First-principles data

ZnHgSTe (P3m1) was studied in LDA, where its E_form equals -0.39 eV/atom.
Na5AlSe2S2 (P21) was studied in PET-OMat-S (machine-learned potential) (remark: without LO-TO splitting), where its highest phonon wavenumber at q = 0 (without LO–TO splitting) equals 410 cm^-1.
LuH3O3 (P63) was studied in PBEsol, where its a equals 6.149 angstrom, its c equals 3.420 angstrom, its mass density equals 6.703 g cm⁻³, its mean distance to the closest neighbouring atom equals 1.172 angstrom, its d_min(Lu–first shell) equals 2.316 angstrom and its distance from lutetium to the furthest atom in its first coordination sphere equals 2.783 angstrom.
Within PBEsol, a sheet of CrPCl (+3% uniaxial strain in its plane, at right angles to a shortest lattice vector) (remark: doubtful) is found to have an electron affinity (EA) of 5.38 eV.